DFT results

With PBEsol, we obtain for B₂Ga₂N₃P (Amm2) a hole mass (harmonic mean over directions) of 0.506 m_e.

With PBEsol, we obtain for AgClLaN (R3m) ((0001)-plane biaxial strain: +2%) a lattice constant a of 3.906 Å, a lattice constant c of 18.26 Å, a density of 6.118 g/cm³, a mean distance to the nearest neighbour of 2.604 Å, a shortest distance from Cl to its first shell of neighbours of 3.012 Å and a longest distance from Cl to its first shell of neighbours of 3.025 Å.

Calculations on Ni3Au3Sn2 (R3m) (at 20 GPa) with MACE-MPA-0 (machine-learned potential) yield a volume of 15 Å³/atom.

Calculations on iron nickel chloride (FeNiCl₄) (C2/m) with rev-vdW-DF2 yield a lattice constant a of 11.63 Å, a lattice constant b of 3.469 Å, a lattice constant c of 6.057 Å, a density of 3.539 g/cm³, a mean distance to the nearest neighbour of 2.407 Å and a β of the conventional cell of 100.2 °.

Calculations on B5AlP4As2 (Cm) with MACE-MPA-0 (machine-learned potential) yield a shear modulus (Hill average) of 63.12 GPa, a Young's modulus (Hill average) of 163.6 GPa, a Poisson's ratio (Hill average) of 0.296, a Vickers hardness (empirical estimate) of 9.531 GPa, a longitudinal speed of sound in a polycrystal of 7.754 km/s and a transverse speed of sound in a polycrystal of 4.172 km/s.

Calculations on B2 RuAl (Pm-3m) (+0.8% uniaxial strain along [001]) with PBEsol yield a lowest optical phonon at the zone centre (negative if imaginary) of 320.3 cm⁻¹.

Calculations on a 2D sheet of MoSeTe with HSE06 yield a calculated band gap of 1.9 eV.

Calculations on rubidium iron selenide (RbFe₂Se₃) (Cmcm) (constrained to the CsFe₂Se₃ lattice) with r2SCAN yield a net moment of 1.1 μB/atom.

With PET-MAD-S 1.6 (machine-learned potential), we obtain for aluminum indium nitride (Al₅InN₆) (P4/mmm) an energy of formation of -1.1 eV/atom.

Calculations on CoNi2Cu (P2/m) (-2.4% uniaxial strain along [010]) with r2SCAN yield a density of states within about 0.2 eV of the Fermi level of 0.869 states/eV per atom, a mean Fermi velocity of 3.317 10⁵ m/s, a spin polarisation near the Fermi level of -67.32 % and a largest spin moment on one atom of 1.921 μB.

With PBE0@PBE, we obtain for wurtzite AlP (P63mc) a calculated smallest direct gap of 3.812 eV. As measured, AlP (F-43m) has a smallest direct gap of 3.6 eV (298 K).

Calculations on titanium platinum telluride (TiPtTe₄) (P2/m) (under 2 GPa pressure) with PBE+D3(BJ) yield a longest distance from Pt to its first shell of neighbours of 2.756 Å and a change in volume of -3.535 %.

With MS2, we obtain for IrCuAl₄ intermetallic (P4/mmm) a density of states within about 0.2 eV of the Fermi level of 0.409 states/eV per atom.

Calculations on zirconium telluride (Zr₂Te₃) (R3̄) (+1% uniaxial strain parallel to [0001]) with PBEsol yield a density of states within about 0.2 eV of the Fermi level of 0.474 states/eV per atom, an energy relative to the unstrained cell of 0.387 meV/atom and a uniaxial stress, positive in tension of 0.606 GPa.

With PBEsol, we obtain for Hg₅S₃Se₂ (R3m) ((0001)-plane biaxial strain: +2%) an energy relative to the unstrained cell of 5.889 meV/atom and a mean in-plane stress, positive in tension of 1.776 GPa.

With SevenNet-0 (machine-learned potential), we obtain for aluminum niobium carbide (Al₄NbC₄) (P3̄m1) an elastic constant C44 of 83.66 GPa, a Poisson's ratio (Hill average) of 0.289, a longitudinal speed of sound in a polycrystal of 8.609 km/s, a transverse speed of sound in a polycrystal of 4.687 km/s and an elastic Debye temperature of 687.4 K.

With PET-OMat-S (machine-learned potential), we obtain for V2NP (R-3m) a shear modulus (Hill average) of 70.89 GPa, a Young's modulus (Hill average) of 191.3 GPa, an elastic constant C11 of 282.3 GPa, an elastic constant C12 of 146.7 GPa, an elastic constant C13 of 185.6 GPa and an elastic constant C33 of 320.7 GPa.

With LAK, we obtain for TiReS2Se2 (P-6m2) (-2.25% biaxial strain in the (0001) plane, other dimensions held) a density of states within about 0.2 eV of the Fermi level of 0.473 states/eV per atom and a spin polarisation near the Fermi level of 95.21 %.

With PBEsol, we obtain for Pt₂In₃Al intermetallic (Cmmm) ((001)-plane biaxial strain: -4.5%) a density of states within about 0.4 eV of the Fermi level of 0.355 states/eV per atom and a mean in-plane stress, positive in tension of -9.304 GPa.

With PBEsol, we obtain for yttrium boride (YB₆) (Pm3̄m) a density of 3.773 g/cm³, a mean distance to the nearest neighbour of 1.816 Å, a lattice constant a of 4.075 Å and a mean distance from the Y site to its 24 nearest neighbours of 2.993 Å. Experimentally, it has a density of 3.72 g/cm³ (cubic) and a = 4.07 Å (D2_1 (CaB6 type)).

With optB88-vdW, we obtain for hafnium niobium nitride (HfNb₂N₃) (P3̄m1) a volume of 11 Å³/atom.

Calculations on barium nickel vanadium oxide (Ba₃NiV₂O₉) (P6₃/mmc) with r2SCAN yield a net moment of 0.1 μB/atom.

With PBE, we obtain for CNTaTi (R3m) a density of 10.06 g/cm³, a mean distance to the nearest neighbour of 2.170 Å, a lattice constant a of 3.094 Å, a lattice constant c of 15.22 Å and a mean distance from the Ta site to its 6 nearest neighbours of 2.204 Å.

With PBE, we obtain for RuRhNi₂Al₄ intermetallic (R3̄m) a density of 6.913 g/cm³, a mean distance to the nearest neighbour of 2.547 Å, a lattice constant a of 4.177 Å, a lattice constant c of 20.47 Å and a mean distance from the Rh site to its 8 nearest neighbours of 2.565 Å.